Computed values

## orthorhombic CaGaB₃O₇ [#67], T = 600 K
r2SCAN results
phononic part of the thermal conductivity for heat flow along the crystallographic a axis: 4.5 W/m-K
κ_lat (b axis): 5.5 W/m-K
phonon thermal conductivity parallel to c: 3.6 W/m-K

## triclinic SmMn(SeO₃)₂Cl [#2], T = 300 K
r2SCAN+U results
frequency at which the normalised accumulated lattice thermal conductivity reaches 50%: 38 cm⁻¹
frequency at which the normalised accumulated lattice thermal conductivity reaches 90%: 128 cm⁻¹